Computed values

V2CoNiSiGe (I2_12_12_1) by PBE (remark: doubtful) → near-Fermi-level density of states (DOS, window half-width ≈ 0.4 eV) 0.718 states/eV per atom, spin polarization P close to the Fermi level 52.00 %
NbW2S6, S(W)⁰ (site 1 of 2) in a sheet, 27 atoms per supercell by GFN1-xTB (tight binding) → near-Fermi-level density of states (DOS, window half-width ≈ 0.4 eV) 0.499 states/eV per atom
Hf2TiCN2 (P3m1), S substituting for C, 1 in 4 by optB88-vdW → near-Fermi-level density of states (DOS, window half-width ≈ 0.4 eV) 0.313 states/eV per atom
WCu5 (P6_322) by PBEsol → near-Fermi-level density of states (DOS, window half-width ≈ 0.4 eV) 0.654 states/eV per atom, modulus of rigidity (Hill average) 51.39 GPa, Hill Young's modulus EH 141.6 GPa, elastic constant C11 286.4 GPa, elastic constant C12 178.6 GPa, elastic constant C13 123.7 GPa
Hf2Ti3N5 (C2/m), Zr(Hf), x_Zr = 16.7% by PBEsol → near-Fermi-level density of states (DOS, window half-width ≈ 0.4 eV) 0.382 states/eV per atom
WMoAl10 (P312) by SCAN → near-Fermi-level density of states (DOS, window half-width ≈ 0.4 eV) 0.193 states/eV per atom
TaNbC2 (Pmma), W substituting for Nb, 1 in 8 by PBEsol → near-Fermi-level density of states (DOS, window half-width ≈ 0.4 eV) 0.408 states/eV per atom
hcp Y (P6_3/mmc), V(Y)⁰, 36 atoms per supercell by LDA → near-Fermi-level density of states (DOS, window half-width ≈ 0.4 eV) 1.737 states/eV per atom
Ti2SiGe (P2/m), V(Ge)⁰, 24 atoms per supercell by PBEsol → near-Fermi-level density of states (DOS, window half-width ≈ 0.4 eV) 0.744 states/eV per atom
GaAlNAs (P3m1), C(N), sublattice concentration 1/9 by PBEsol → near-Fermi-level density of states (DOS, window half-width ≈ 0.4 eV) 0.115 states/eV per atom
WMoN2 (P3m1), V(Mo)⁰, 36 atoms per supercell by PBEsol → near-Fermi-level density of states (DOS, window half-width ≈ 0.4 eV) 0.541 states/eV per atom
WZrMo2Se8 (Pmm2) by PBE → near-Fermi-level density of states (DOS, window half-width ≈ 0.4 eV) 0.339 states/eV per atom
SnGe7C4 (Cm) by PBEsol → near-Fermi-level density of states (DOS, window half-width ≈ 0.4 eV) 0.146 states/eV per atom
TiTaSi4 (F222), V(Ta)⁰, 36 atoms per supercell by r2SCAN → near-Fermi-level density of states (DOS, window half-width ≈ 0.4 eV) 0.315 states/eV per atom
Li2AuAlAs2 (R3m) by LDA+SOC → near-Fermi-level density of states (DOS, window half-width ≈ 0.4 eV) 0.136 states/eV per atom
Mo3ReS8 (Pmm2), Bi(Mo) (site 1 of 3), sublattice concentration 1/6 by r2SCAN+rVV10 → near-Fermi-level density of states (DOS, window half-width ≈ 0.4 eV) 0.363 states/eV per atom
HfZrCO (R3m), Zr(Hf)⁰, 28 atoms per supercell by PBE → near-Fermi-level density of states (DOS, window half-width ≈ 0.4 eV) 0.286 states/eV per atom
Lu8Te (P-62m) by r2SCAN → near-Fermi-level density of states (DOS, window half-width ≈ 0.4 eV) 0.892 states/eV per atom
Sc3BIn (R-3m) by LDA (remark: doubtful) → near-Fermi-level density of states (DOS, window half-width ≈ 0.4 eV) 0.844 states/eV per atom
WTaO4 (P-42_1m), F(O) (next to 2 Ta and 1 W), sublattice concentration 1/16 by r2SCAN+rVV10 → near-Fermi-level density of states (DOS, window half-width ≈ 0.4 eV) 0.322 states/eV per atom
A15 Cr3Si, Nb(Cr), x_Nb = 4.17% by PBE → near-Fermi-level density of states (DOS, window half-width ≈ 0.4 eV) 0.665 states/eV per atom
Li3Mg2 (P-1), V(Li)⁰ (next to 10 Li and 4 Mg), 35 atoms per supercell by PBEsol → near-Fermi-level density of states (DOS, window half-width ≈ 0.4 eV) 0.452 states/eV per atom
V2TaMoSi4 (Pmm2), Zr(V) (next to 6 Si, 4 Ta and 2 V), x_Zr = 12.5% by PBE → near-Fermi-level density of states (DOS, window half-width ≈ 0.4 eV) 0.615 states/eV per atom
ScAgSn (P-62m) by PBE → near-Fermi-level density of states (DOS, window half-width ≈ 0.4 eV) 0.299 states/eV per atom